At the DFT-r2SCAN level, an O vacancy holding one H (charge -1; with two electrons trapped on metals) in amorphous phase of In-Ga-Zn-O with 1:1:4 cation stoichiometry (remark: not checked against measurements; a learned potential made the glass; with the core hole its sign may differ; most sites may ionize in a larger cell; some sites include a lasting rearrangement of the glass; most sites are probably less stable than at charge +1) shows a spread (1σ) of the initial-state O 1s BE shift among 22 sites, each the average over O atoms within 4 Å of the defect, relative to the same atoms in the defect-free structure of 0.07 eV.
According to DFT-r2SCAN, an O vacancy holding one H (charge -1; with two electrons trapped on metals) in In-Zn-O in the amorphous phase (In:Zn at. ratio 5:1) (remark: not checked against measurements; a learned potential made the glass; with the core hole its sign may differ; most sites may ionize in a larger cell; some sites aren't minima in HSE06; most sites are probably less stable than at charge +1) has a spread (1σ) of the initial-state O 1s BE shift among 13 sites, each the average over O atoms within 4 Å of the defect, relative to the same atoms in the defect-free structure of 0.06 eV.
According to DFT-r2SCAN, an O vacancy holding one H (charge -1; with two electrons trapped on metals) in amorphous In-Ga-Zn oxide (In:Ga:Zn = 3:1:1) (remark: not checked against measurements; a learned potential made the glass; with the core hole its sign may differ; most sites may ionize in a larger cell; some sites aren't minima in HSE06; some sites include a lasting rearrangement of the glass; most sites are probably less stable than at charge +1) has a spread (1σ) of the initial-state O 1s BE shift among 30 sites, each the average over O atoms within 4 Å of the defect, relative to the same atoms in the defect-free structure of 0.07 eV.
At the DFT-r2SCAN level, an O vacancy (charge +2) in low-density a-InGaZnO4 (ρ = 5.24 g/cm³) (remark: not checked against measurements; a learned potential made the glass; with the core hole its sign may differ; some sites aren't minima in HSE06; most sites include a lasting rearrangement of the glass) shows a spread (1σ) of the initial-state O 1s BE shift among 35 sites, each the average over O atoms within 4 Å of the defect, relative to the same atoms in the defect-free structure of 0.20 eV.